DFT results

Crystal & Space group & Case & Theory & Result \\
\hline
Sc8Se(11-20) & P-62m, No. 189 & terminated by half a plane of Sc over 2 Sc and, on the other side, terminated by half a plane of Sc over Sc2Se & r2SCAN meta-GGA & mean surface energy 1.28 J/m²; mean tensile surface stress averaged over directions 0.9 N/m \\
ZnCdMg30O32(001) & P4/mmm, No. 123 & terminated by Mg8O7 over O and, on the other side, terminated by Mg7CdO8 over Mg8O7 & r2SCAN meta-GGA & mean surface energy 1.00 J/m²; empty surface states below conduction bottom 1.26 eV; mean tensile surface stress averaged over directions 3.6 N/m \\
ordered Ba0.5Ca0.5Sb2(10-2) & Pm, No. 6 & terminated by half a plane of Sb over Sb and CaSb and, on the other side, terminated by half a plane of Sb over Sb and Ba & r2SCAN+rVV10 & mean surface energy 0.57 J/m²; mean tensile surface stress averaged over directions 0.7 N/m \\
Mg15Si(0001) & P-6m2, No. 187 & terminated by 4 Mg over Mg and, on the other side, terminated by Mg over 3 Mg & r2SCAN meta-GGA & mean surface energy 0.57 J/m²; mean tensile surface stress averaged over directions 1.0 N/m \\
Mo3B2(110) & P4/mbm, No. 127 & terminated by Mo over 2 Mo and, on the other side, terminated by B over Mo2B2 & r2SCAN meta-GGA & mean surface energy 3.20 J/m²; mean tensile surface stress averaged over directions 4.6 N/m \\
Cu2FeSnSe4 & I-42m & (110) surface, ending in half a plane of Se over 2 Cu and, on the other side, ending in half a plane of Se over FeSnSe2 & r2SCAN meta-GGA & mean surface energy 0.50 J/m²; mean tensile surface stress averaged over directions 0.8 N/m \\
AgYbSi(10-10) & P-62m, No. 189 & terminated by half a plane of Ag over Si and, on the other side, terminated by half a plane of Ag over AgYbSi & r2SCAN meta-GGA & mean surface energy 1.30 J/m²; mean tensile surface stress averaged over directions 0.4 N/m \\
AlCo6Fe5(011) & Immm, No. 71 & terminated by Fe over Co and Al and, on the other side, terminated by Co over Fe, Co, Fe and Co & r2SCAN meta-GGA & mean surface energy 2.89 J/m²; mean tensile surface stress averaged over directions 2.4 N/m \\
RhH & Fm-3m & (111) surface, ending in H over Rh and, on the other side, ending in Rh over H & r2SCAN meta-GGA & mean surface energy 1.26 J/m²; mean tensile surface stress averaged over directions 2.0 N/m \\
ScFe4Al & F-43m & (111) surface, ending in half a plane of Fe over Sc and, on the other side, ending in half a plane of Fe over Al & r2SCAN meta-GGA & mean surface energy 2.05 J/m²; mean tensile surface stress averaged over directions 1.3 N/m \\
Sr2VO9As2(10-1) & Cc, No. 9 & terminated by O over O and O and, on the other side, terminated by 2 O over 2 O and Sr2VOAs2 & r2SCAN+U & mean surface energy 0.62 J/m²; empty surface states below conduction bottom 0.66 eV; mean tensile surface stress averaged over directions 1.3 N/m \\
Ga4CoSr(100) & Pmma, No. 51 & terminated by Ga over Ga and SrCoGa and, on the other side, terminated by Ga over SrCoGa & r2SCAN meta-GGA & mean surface energy 1.20 J/m²; mean tensile surface stress averaged over directions -0.5 N/m \\
AgScGe(10-10) & P-62m, No. 189 & terminated by Ag over Ge and, on the other side, terminated by AgScGe over Ag & r2SCAN meta-GGA & mean surface energy 1.47 J/m²; mean tensile surface stress averaged over directions 1.1 N/m \\
Al7Au3Nd(10-11) & R-3c, No. 167 & terminated by Al over AuAl and Al and, on the other side, terminated by Al over AuAl and Nd & r2SCAN meta-GGA & mean surface energy 1.32 J/m²; mean tensile surface stress averaged over directions 0.2 N/m \\
Rh2CaSi2(001) & I4/mmm, No. 139 & terminated by Ca over Si and, on the other side, terminated by Si over 2 Rh & r2SCAN meta-GGA & mean surface energy 1.30 J/m²; mean tensile surface stress averaged over directions 0.3 N/m \\
In4MgCa5(001) & P4/mmm, No. 123 & terminated by Ca over In, Ca, In, Ca and In and, on the other side, terminated by Mg over Ca & r2SCAN meta-GGA & mean surface energy 0.68 J/m²; mean tensile surface stress averaged over directions 0.8 N/m \\
Rh3MgSr3(001) & Cmcm, No. 63 & terminated by Sr over Rh and, on the other side, terminated by SrRh over Sr & r2SCAN meta-GGA & mean surface energy 0.88 J/m²; mean tensile surface stress averaged over directions 0.2 N/m \\
antiperovskite manganese nickel nitride(110) & - & terminated by MnNiN over 2 Mn and, on the other side, terminated by 2 Mn over MnNiN & r2SCAN meta-GGA & mean surface energy 1.78 J/m²; mean tensile surface stress averaged over directions 1.3 N/m \\
PtPdIrRu(001) & P4mm, No. 99 & terminated by Pt over Ru and, on the other side, terminated by Pd over Ir & r2SCAN meta-GGA & mean surface energy 1.74 J/m²; mean tensile surface stress averaged over directions 1.8 N/m \\
ordered Zr1.5Ti0.5Bi(101) & Immm, No. 71 & terminated by half a plane of Zr over Ti and, on the other side, terminated by half a plane of Zr over Bi & r2SCAN meta-GGA & mean surface energy 1.40 J/m²; mean tensile surface stress averaged over directions 0.4 N/m \\
Al3Au2PtZrHf2(010) & Amm2, No. 38 & terminated by half a plane of Al over Au and, on the other side, terminated by half a plane of Al over ZrPtAl & r2SCAN meta-GGA & mean surface energy 2.08 J/m²; mean tensile surface stress averaged over directions 1.8 N/m \\
ordered ZnSnSb0.5P1.5(001) & C2, No. 5 & terminated by Sb over Zn and, on the other side, terminated by Zn over P & r2SCAN+rVV10 & mean surface energy 0.89 J/m²; mean tensile surface stress averaged over directions 1.6 N/m \\
Mn2Tm(10-11) & P63/mmc, No. 194 & terminated by half a plane of Mn over Tm and, on the other side, terminated by half a plane of Mn over Mn and TmMn & r2SCAN meta-GGA & mean surface energy 1.60 J/m²; mean tensile surface stress averaged over directions 0.9 N/m \\
L12 Mn3Ge(110) & - & terminated by MnGe over 2 Mn and, on the other side, terminated by 2 Mn over MnGe & r2SCAN meta-GGA & mean surface energy 1.57 J/m²; mean tensile surface stress averaged over directions 0.9 N/m \\
ZrBe5 & P6/mmm & (10-10) surface, ending in ZrBe over Be and, on the other side, ending in Be over 2 Be & r2SCAN meta-GGA & mean surface energy 2.58 J/m²; mean tensile surface stress averaged over directions 1.9 N/m \\
Ag2BeSiTe4 & I-4 & (110) surface, ending in Te over AgSi and, on the other side, ending in Te over AgBe & r2SCAN+rVV10 & mean surface energy 0.52 J/m²; mean tensile surface stress averaged over directions 0.9 N/m \\
Bi2Ge3Te6 & R3m & (01-18) surface, ending in Ge over Te, Te, Ge, Te and Ge and, on the other side, ending in Te over Bi, Te, Bi, Te, Ge and Te & r2SCAN+rVV10 & mean surface energy 0.42 J/m²; mean tensile surface stress averaged over directions 0.4 N/m \\
nowackiite (Zn3Cu6As4S12) & - & (10-11) surface, terminated by Zn (out of ZnS) over S (out of AsS) and Cu and, on the other side, terminated by Zn over As (out of AsS), S (out of ZnS) and AsS & r2SCAN meta-GGA & mean surface energy 0.64 J/m²; mean tensile surface stress averaged over directions 0.2 N/m \\
MgAgAs-type PtTiGe(100) & - & terminated by Pt over TiGe and, on the other side, terminated by TiGe over Pt & r2SCAN meta-GGA & mean surface energy 2.27 J/m²; mean tensile surface stress averaged over directions 2.3 N/m \\
antarcticite (CaCl2·6H2O) & - & (0001) surface, terminated by 3 H over 3 O and, on the other side, terminated by Cl over 3 H & r2SCAN+rVV10 & mean surface energy 0.34 J/m²; filled surface states above valence top 1.22 eV; mean tensile surface stress averaged over directions 0.2 N/m \\
MgCu2-type SrAl2 & Fd-3m & (111) surface, ending in Al over Sr and, on the other side, ending in Sr over 3 Al & r2SCAN meta-GGA & mean surface energy 0.85 J/m²; mean tensile surface stress averaged over directions 1.1 N/m \\
Zr5S8(01-12) & R-3m, No. 166 & terminated by Zr3S4 over Zr2S4 and, on the other side, terminated by Zr2S4 over Zr3S4 & r2SCAN meta-GGA & mean surface energy 0.60 J/m²; mean tensile surface stress averaged over directions 1.0 N/m \\